Simulation summary

| compound | symmetry | theory | C44 [GPa] | Poisson's ratio ν<sub>H</sub> in the Hill approximation | longitudinal sound speed in the polycrystalline material [km/s] | polycrystalline transverse sound velocity [km/s] | Θ<sub>D</sub> (elastic) [K] |
|---|---|---|---|---|---|---|---|
| tetragonal ordered Hf<sub>0.5</sub>Zr<sub>0.5</sub>RuP | P-4m2 | PET-OMAD-S (machine-learned potential) | 22.93 | 0.432 | 4.687 | 1.621 | 212.5 |
| CdZnPb2As4 | I-4 | PET-OMAD-S (machine-learned potential) | 27.01 | 0.313 | 3.363 | 1.754 | 192.8 |